We ran DFT-r2SCAN on Pd2InGa2 (P-3m1, No. 164) and found that its palladium electric field gradient (Vzz) is -3.04 ×10²¹ V/m², its quadrupole asymmetry parameter for palladium is 0.00, its abs(CQ) for Pd is 48.5 MHz, its maximum palladium nuclear quadrupole resonance (NQR) frequency is 14.5 MHz, its indium electric field gradient (Vzz) is 23.7 ×10²¹ V/m² and its quadrupole asymmetry parameter for indium is 0.00.
When C12H10CoN2O6 (C2/c, No. 15) is calculated with r2SCAN+rVV10, the nitrogen electric field gradient (Vzz) is -7.14 ×10²¹ V/m², the quadrupole asymmetry parameter for nitrogen is 0.08, the abs(CQ) for N is 3.53 MHz, the maximum nitrogen nuclear quadrupole resonance (NQR) frequency is 2.72 MHz, the cobalt electric field gradient (Vzz) is 11.0 ×10²¹ V/m² and the quadrupole asymmetry parameter for cobalt is 0.64.